r2SCAN run on GaY6P2S3 (space group C2/m, monoclinic) finished: density of states at the Fermi level = 0.25 per eV per atom
r2SCAN run on RhTiHf2 (space group P4/mmm, tetragonal) finished: density of states at the Fermi level = 0.44 per eV per atom
r2SCAN run on CuPt2Mg3 (space group Cmmm, orthorhombic) finished: density of states at the Fermi level = 0.31 per eV per atom
r2SCAN run on CoAcGeH (space group P4/nmm, tetragonal) finished: density of states at the Fermi level = 0.40 per eV per atom
r2SCAN run on CuNi6Fe5 (space group Cmmm, orthorhombic) finished: density of states at the Fermi level = 0.57 per eV per atom
r2SCAN run on Rh5MgLa2B2 (space group P4/mbm, tetragonal) finished: density of states at the Fermi level = 0.34 per eV per atom
r2SCAN run on Ni3FeMo2 (space group P63/mmc, hexagonal) finished: density of states at the Fermi level = 0.61 per eV per atom
r2SCAN run on Al2IrBa2 (space group R-3m, rhombohedral) finished: density of states at the Fermi level = 0.57 per eV per atom
r2SCAN run on CrRaS3 (space group P63/mmc, hexagonal) finished: density of states at the Fermi level = 0.99 per eV per atom
r2SCAN run on ScPd2Sb (space group I4/mmm) finished: density of states at the Fermi level = 0.19 per eV per atom
r2SCAN run on GaZr6P2 (space group P-62m, hexagonal) finished: density of states at the Fermi level = 0.25 per eV per atom
r2SCAN run on β-AuSe (space group C2/m) finished: density of states at the Fermi level = 0.11 per eV per atom
r2SCAN run on In2ScLa3 (space group Cmmm, orthorhombic) finished: density of states at the Fermi level = 0.89 per eV per atom
r2SCAN run on Ga9Ca3Ge2 (space group Immm, orthorhombic) finished: density of states at the Fermi level = 0.33 per eV per atom
r2SCAN+rVV10 run on SnAgSb2Te4 (space group P2/m, monoclinic) finished: density of states at the Fermi level = 0.60 per eV per atom
r2SCAN run on Zn7CuCa2 (space group P-4m2, tetragonal) finished: density of states at the Fermi level = 0.48 per eV per atom
r2SCAN run on Au3AgSr4 (space group Pmm2, orthorhombic) finished: density of states at the Fermi level = 0.62 per eV per atom
r2SCAN run on AlAg2Sc6 (space group Immm, orthorhombic) finished: density of states at the Fermi level = 0.81 per eV per atom
r2SCAN run on Au2RuLa6O (space group P21/c, monoclinic) finished: density of states at the Fermi level = 0.77 per eV per atom
r2SCAN run on Ga3Zr2 (space group Fdd2, orthorhombic) finished: density of states at the Fermi level = 0.46 per eV per atom
r2SCAN run on Au11PdLa (space group C2/m, monoclinic) finished: density of states at the Fermi level = 0.27 per eV per atom
r2SCAN run on Rh4LaSr2Sb3 (space group P-4m2, tetragonal) finished: density of states at the Fermi level = 0.48 per eV per atom
r2SCAN run on Al6PtRu5 (space group Immm, orthorhombic) finished: density of states at the Fermi level = 0.64 per eV per atom
r2SCAN run on TiCu9In2 (space group R-3m) finished: density of states at the Fermi level = 0.45 per eV per atom